Computed values

monoclinic Ca2TiSn2O8 in C2/m, temperature: 600 K by r2SCAN → frequency below which phonons contribute 50% of κ_L 62 cm⁻¹, frequency below which phonons contribute 90% of κ_L 191 cm⁻¹